When Ge17Se68Te15 glass is calculated with r²SCAN+rVV10 (remark: a learned potential made the glass), the density is 4.489 g/cm³, the Young's modulus is 14.6 GPa, the mean coordination is 2.39, the mean bond length is 2.436 Å and the formation energy is -0.0667 eV/atom.
We ran r2SCAN on amorphous W67B33 (remark: a learned potential made the glass) and found that its density is 16.35 g/cm³, its mean coordination is 11.7, its mean bond length is 2.633 Å and its formation energy is 0.0680 eV/atom.
We ran r²SCAN+rVV10 on SiO2-Al2O3-P2O5 glass (16.3 mol% Al2O3 and 14.4 mol% P2O5, balance SiO2) (remark: a learned potential made the glass) and found that its density is 2.351 g/cm³, its Young's modulus is 68.4 GPa, its mean coordination of the cations is 4.05, its mean bond length is 1.637 Å and its formation energy is -2.87 eV/atom.
When SnO2-Ga2O3-ZrO2 glass (16.6 mol% ZrO2 and 10.5 mol% Ga2O3, balance SnO2) is calculated with r²SCAN+rVV10 (remark: a learned potential made the glass), the density is 6.186 g/cm³, the Young's modulus is 124 GPa, the mean coordination of the cations is 5.75, the mean bond length is 2.051 Å and the formation energy is -2.07 eV/atom.
We ran r²SCAN+rVV10 on Ge16Sb30Se15Te39 glass (remark: a learned potential made the glass) and found that its density is 5.609 g/cm³, its Young's modulus is 23.9 GPa, its mean coordination is 2.85, its mean bond length is 2.774 Å and its formation energy is -0.0255 eV/atom.
When Ge32S18Se22Te28 glass is calculated with r²SCAN+rVV10 (remark: a learned potential made the glass), the density is 4.395 g/cm³, the Young's modulus is 19.2 GPa, the mean coordination is 2.65, the mean bond length is 2.452 Å and the formation energy is -0.120 eV/atom.
We ran r²SCAN+rVV10 on Si0.79Mg0.21OxNy glass (N/(N+O) = 0.16) (remark: a learned potential made the glass) and found that its density is 2.578 g/cm³, its Young's modulus is 98.1 GPa, its mean coordination of the cations is 4.12, its mean bond length is 1.739 Å and its formation energy is -2.61 eV/atom.
We ran r²SCAN+rVV10 on La2O3-Nb2O5 glass (50 mol% Nb2O5, balance La2O3) (remark: a learned potential made the glass) and found that its density is 5.486 g/cm³, its Young's modulus is 72.9 GPa, its mean coordination of the cations is 6.54, its mean bond length is 2.274 Å and its formation energy is -3.35 eV/atom.
When Al2O3-SiO2-ZrO2 glass (31.2 mol% SiO2 and 27 mol% ZrO2, balance Al2O3) is calculated with r²SCAN+rVV10 (remark: a learned potential made the glass), the density is 3.432 g/cm³, the Young's modulus is 123 GPa, the mean coordination of the cations is 4.78, the mean bond length is 1.862 Å and the formation energy is -3.21 eV/atom.
We ran r²SCAN+rVV10 on In0.94Mg0.06O1.47 glass (remark: a learned potential made the glass) and found that its density is 6.671 g/cm³, its Young's modulus is 112 GPa, its mean coordination of the cations is 5.55, its mean bond length is 2.156 Å and its formation energy is -1.83 eV/atom.
We ran r²SCAN+rVV10 on amorphous Al42Si38Hf20 oxide (remark: a learned potential made the glass) and found that its density is 4.085 g/cm³, its Young's modulus is 109 GPa, its mean coordination of the cations is 4.64, its mean bond length is 1.825 Å and its formation energy is -3.20 eV/atom.
We ran r²SCAN+rVV10 on B2O3/ZnO/La2O3-doped SiO2 glass (12.2 mol% B2O3, 7 mol% ZnO and 4.1 mol% La2O3) (remark: a learned potential made the glass) and found that its density is 2.627 g/cm³, its Young's modulus is 56.0 GPa, its mean coordination of the cations is 3.93, its mean bond length is 1.696 Å and its formation energy is -2.88 eV/atom.
We ran r²SCAN+rVV10 on PbO-TeO2 glass (37 mol% PbO, balance TeO2) (remark: a learned potential made the glass) and found that its density is 6.592 g/cm³, its Young's modulus is 32.9 GPa, its mean coordination of the cations is 4.46, its mean bond length is 2.202 Å and its formation energy is -1.19 eV/atom.
We ran r²SCAN+rVV10 on P12Se88 glass (remark: a learned potential made the glass) and found that its density is 4.005 g/cm³, its Young's modulus is 12.4 GPa, its mean coordination is 2.12, its mean bond length is 2.330 Å and its formation energy is 0.0696 eV/atom.
When amorphous As27Ge6Ga5Te39.7S22.3 is calculated with a learned potential, the density is 4.674 g/cm³, the number density is 32.78 atoms/nm³ and the mean coordination is 2.587.
When As15Sb10Se33Te42 glass is calculated with r²SCAN+rVV10 (remark: a learned potential made the glass), the density is 5.266 g/cm³, the Young's modulus is 19.1 GPa, the mean coordination is 2.35, the mean bond length is 2.649 Å and the formation energy is 0.0138 eV/atom.
We ran r²SCAN+rVV10 on Si0.53Al0.47OxNy glass (N/(N+O) = 0.37) (remark: a learned potential made the glass) and found that its density is 2.935 g/cm³, its Young's modulus is 162 GPa, its mean coordination of the cations is 4.19, its mean bond length is 1.763 Å and its formation energy is -2.30 eV/atom.
We ran r²SCAN+rVV10 on In0.54Zn0.46O1.27 glass (remark: a learned potential made the glass) and found that its density is 6.410 g/cm³, its Young's modulus is 98.7 GPa, its mean coordination of the cations is 4.92, its mean bond length is 2.091 Å and its formation energy is -1.67 eV/atom.
When amorphous Fe34Co28P24Si14 is calculated with r2SCAN (remark: a learned potential made the glass), the density is 6.816 g/cm³, the mean coordination is 11.1, the mean bond length is 2.489 Å and the formation energy is -0.205 eV/atom.
We ran r²SCAN+rVV10 on Ge32S21Se30Si17 glass (remark: a learned potential made the glass) and found that its density is 3.692 g/cm³, its Young's modulus is 29.1 GPa, its mean coordination is 2.94, its mean bond length is 2.352 Å and its formation energy is -0.264 eV/atom.
We ran r²SCAN+rVV10 on Zr0.7Si0.2Al0.1OxNy glass (N/(N+O) = 0.1) (remark: a learned potential made the glass) and found that its density is 4.720 g/cm³, its Young's modulus is 128 GPa, its mean coordination of the cations is 5.69, its mean bond length is 2.045 Å and its formation energy is -3.24 eV/atom.
When Al2O3-B2O3-SiO2 glass (37.4 mol% SiO2 and 20.3 mol% B2O3, balance Al2O3) is calculated with r²SCAN+rVV10 (remark: a learned potential made the glass), the density is 2.524 g/cm³, the Young's modulus is 88.3 GPa, the mean coordination of the cations is 4.00, the mean bond length is 1.674 Å and the formation energy is -2.94 eV/atom.
We ran r²SCAN+rVV10 on Al0.82Hf0.18O1.59 glass (remark: a learned potential made the glass) and found that its density is 4.641 g/cm³, its Young's modulus is 166 GPa, its mean coordination of the cations is 4.96, its mean bond length is 1.882 Å and its formation energy is -3.33 eV/atom.
We ran r²SCAN+rVV10 on amorphous Si73Al27 oxynitride with 64% N (remark: a learned potential made the glass) and found that its density is 2.965 g/cm³, its Young's modulus is 203 GPa, its mean coordination of the cations is 4.09, its mean bond length is 1.753 Å and its formation energy is -1.75 eV/atom.